Computed values

monoclinic Bi$_4$Sb$_2$SeTe$_8$ in Cm, free-standing 2D crystal, 1-layer
functional: DFT-LDA
remark: doubtful
E$_{vac}$ − E$_{CBM}$: 4.55 eV

rhombohedral Cd$_2$Zn$_3$Se$_5$ in R3m, (11$\bar{2}$0) surface, slab thickness = 8.2 Å
functional: HSE06 hybrid DFT
E$_{vac}$ − E$_{CBM}$: 3.77 eV

GeTe, free-standing 2D crystal
functional: r2SCAN+D3(BJ)-ATM
remark: doubtful
E$_{vac}$ − E$_{CBM}$: 3.46 eV

Ba2MgH6 in Fm-3m, (111) surface, 18.4 Å film
functional: r2SCAN meta-GGA
E$_{vac}$ − E$_{CBM}$: 0.81 eV

CaZrO$_3$, (010)-oriented film, about 10 Å thick, orientation given in the ordered crystal's axes, with strontium in place of the outermost calcium
functional: mBEEF
E$_{vac}$ − E$_{CBM}$: 1.24 eV

tetragonal Sr$_4$CaTe$_5$ in I4/mmm, (110) surface, slab thickness = 9.8 Å
functional: r2SCAN+D4
E$_{vac}$ − E$_{CBM}$: 2.42 eV

monoclinic MgVI$_4$ in P2/m, free-standing 2D crystal, 2 monolayers
functional: MS1
E$_{vac}$ − E$_{CBM}$: 2.79 eV

rhombohedral In$_3$Ga$_2$PSb$_4$ in R3m, (11$\bar{2}$0) surface, slab thickness = 6.6 Å
functional: r2SCAN meta-GGA
E$_{vac}$ − E$_{CBM}$: 4.47 eV

tetragonal Ag$_2$CuPS$_4$ in I$\bar{4}$, (100) surface, slab thickness = 11.1 Å
functional: DFT (PBEsol)
E$_{vac}$ − E$_{CBM}$: 4.20 eV

YGeS in P4/nmm, (101) surface, 6.9 Å film
functional: HSE06 hybrid DFT
E$_{vac}$ − E$_{CBM}$: 4.00 eV

CaLaAgSe3 in P21/m, (001) surface, 17.9 Å film
functional: N12-SX
E$_{vac}$ − E$_{CBM}$: 3.58 eV

orthorhombic Li$_2$ZrO$_3$ in Cmmm, (010) surface, slab thickness = 4.7 Å
functional: r2SCAN meta-GGA
E$_{vac}$ − E$_{CBM}$: 1.93 eV